orthorhombic perovskite ZnGeO3 by rigid-ion Morse (force field) → V/N 9.3 Å^3/atom
ordered InP0.2As0.4Sb0.4 (space group Imm2, #44), (100) surface, 8.8 Å film by HISS+SOC → conduction band minimum below the vacuum level 3.73 eV